Computed values

| crystal | symmetry | system | theory | remark | net moment change per monovacancy (ΔM_vac) [μB] |
|---|---|---|---|---|---|
| sulvanite-type copper tantalum telluride | - | neutral copper vacancy (V_Cu) | DFT (r2SCAN) | - | 0.00 |
| Rb16PbTi15O40 | Cm | neutral O vacancy | r2SCAN+U | - | 0.00 |
| monoclinic BaCuN | C2/c | neutral nitrogen vacancy (V_N) | DFT (r2SCAN) | - | 0.00 |
| YIr3 | Pm-3m | neutral Ir vacancy | DFT (r2SCAN) | - | 0.00 |
| orthorhombic BaPtAs2 | Cmcm | neutral barium vacancy (V_Ba) | DFT (r2SCAN) | - | 0.00 |
| tetragonal Ag3SnGe4P6 | I-42m | neutral silver vacancy (V_Ag) | DFT (r2SCAN) | - | 0.00 |
| orthorhombic hafnium(IV) nitride (Hf3N4) | Imma | neutral nitrogen vacancy (V_N) | DFT-PBEsol | - | 0.00 |
| monoclinic La2ZnNiO6 | P21/c | neutral oxygen vacancy (V_O) | r2SCAN+U | - | 2 |
| orthorhombic Zn9P2Se6 | Imm2 | neutral zinc vacancy (V_Zn) | r2SCAN+rVV10 | - | 0.00 |
| triclinic Ca4TiN4 | P-1 | neutral nitrogen vacancy (V_N) | DFT (r2SCAN) | - | 1 |
| Ca2HfZrN4 | P2/m | neutral N vacancy | DFT (r2SCAN) | - | 0.00 |
| triclinic CaFe4(AsO4)2(SO4)4 | P1 | neutral oxygen vacancy (V_O) | r2SCAN+rVV10 | - | 0.00 |
| tetragonal PbSm2ZrO7 | P4122 | neutral oxygen vacancy (V_O) | DFT (r2SCAN) | 4f moments left out | 0.00 |
| rhombohedral Ca6Cd2As2S5 | R-3m | neutral arsenic vacancy (V_As) | r2SCAN+rVV10 | - | 1 |
| orthorhombic In2Ga3Sb3As2 | Imm2 | neutral indium vacancy (V_In) | r2SCAN+rVV10 | - | 0.00 |
| brownmillerite-type Ca2MnGaO5 | Ima2 | neutral oxygen vacancy (V_O) | DFT (r2SCAN) | - | 2 |
| cubic Ti6PdZn | Pm-3 | neutral titanium vacancy (V_Ti) | r2SCAN+rVV10 | - | 2.26 |
| orthorhombic In3GeO6 | Cmc21 | neutral oxygen vacancy (V_O) | DFT (r2SCAN) | - | 0.00 |
| trigonal NiMn3Mo2N6 | P-3m1 | neutral nitrogen vacancy (V_N) | DFT (r2SCAN) | - | 0.27 |
| Li2ScHfN3 | P21/c | neutral N vacancy | DFT (r2SCAN) | - | 0.00 |
| orthorhombic Ba2CdAs2 | Pnma | neutral cadmium vacancy (V_Cd) | DFT (r2SCAN) | - | 0.00 |
| Ba5In3HfNb3O18 | C2/m | neutral In vacancy | DFT (r2SCAN) | - | 1 |
| monoclinic Ir19Al16Si26 | C2 | neutral iridium vacancy (V_Ir) | DFT (r2SCAN) | - | 0.00 |
| monoclinic LiAc2NbO6 | P21/c | neutral oxygen vacancy (V_O) | DFT (r2SCAN) | - | 0.00 |
| triclinic ErY2CuO6 | P1 | neutral oxygen vacancy (V_O) | DFT (r2SCAN) | 4f moments left out | 2 |
| MgBe2Al2N4 | P-3m1 | neutral N vacancy | DFT (r2SCAN) | - | 1 |
| V3(PO4)2 | R-3m | neutral V vacancy | r2SCAN+U | - | 1.77 |
| orthorhombic SrLaCuS3 | Pnma | neutral sulfur vacancy (V_S) | DFT (r2SCAN) | - | 0.00 |
| karrooite (MgTi2O5) | Cmcm | neutral O vacancy | DFT (r2SCAN) | unsure | 0.00 |
| orthorhombic LiHf3NiPt2AlSn2 | Imm2 | neutral nickel vacancy (V_Ni) | DFT-PBEsol | - | 0.00 |
| 3R-tungsten disulfide | R3m | neutral sulfur vacancy (V_S) | r2SCAN+D4 | - | 0.00 |
| rhombohedral LaAlO3 | R-3c | neutral O vacancy | DFT-PBEsol | - | 0.00 |